Formula, Symmetry, System, Method, Remark, Result
platinum vanadium molybdenum sulfide PtVMoS6, Cm, at 4 gigapascals, r2SCAN+rVV10, -, lattice parameter along the a axis 11.89 Å; lattice parameter b 3.283 Å; c-axis length 7.841 Å; ρ_calc 5.931 g/cc; average nearest-neighbor distance 2.344 Å; shortest S–neighbor distance in the first coordination shell 2.301 Å
CdMn3Se2Te2, R3m, at 0.5 gigapascals, DFT (PBEsol), not the ground state, lattice parameter along the a axis 4.285 Å; c-axis length 42.07 Å; ρ_calc 5.141 g/cc; average nearest-neighbor distance 2.576 Å; shortest Se–neighbor distance in the first coordination shell 2.491 Å; maximum first-shell bond length around selenium 2.632 Å
intermetallic Cu4ZnAl, C2/m, -, DFT (PBEsol), -, lattice parameter along the a axis 8.277 Å; lattice parameter b 3.478 Å; c-axis length 5.331 Å; ρ_calc 7.923 g/cc; average nearest-neighbor distance 2.544 Å; cell angle beta (conventional cell) 108.8 degrees
cadmium zirconium oxide Cd2Zr3O8, C2/m, under biaxial strain of +0.5% in the (010) plane, hybrid DFT (HSE06), -, lattice parameter along the a axis 10.75 Å; lattice parameter b 6.418 Å; c-axis length 5.556 Å; ρ_calc 5.582 g/cc; average nearest-neighbor distance 2.100 Å; shortest O–neighbor distance in the first coordination shell 2.049 Å
sodium lead tin oxide Na2PbSnO4, P-6m2, -, DFT (r2SCAN), -, lattice parameter along the a axis 3.975 Å; c-axis length 9.327 Å; ρ_calc 5.672 g/cc; average nearest-neighbor distance 2.170 Å
hafnium zirconium tin sulfide Hf2ZrSnS8, P1, at 1 gigapascals, r2SCAN+D3(BJ), -, lattice parameter along the a axis 6.841 Å; lattice parameter b 7.251 Å; c-axis length 11.18 Å; ρ_calc 5.185 g/cc; average nearest-neighbor distance 2.529 Å; shortest Zr–neighbor distance in the first coordination shell 2.537 Å
WRuIr2O8, Cmm2, +3% uniaxial strain along [100], DFT (r2SCAN), -, lattice parameter along the a axis 6.649 Å; lattice parameter b 6.600 Å; c-axis length 6.080 Å; ρ_calc 9.925 g/cc; average nearest-neighbor distance 1.961 Å; shortest Ru–neighbor distance in the first coordination shell 1.954 Å
Ba3OS2, P-3m1, "P3m1 site ordering, fraction of unlike pairs = 33%", hybrid DFT (HSE06), -, lattice parameter along the a axis 4.302 Å; c-axis length 10.66 Å; ρ_calc 4.781 g/cc; average nearest-neighbor distance 3.017 Å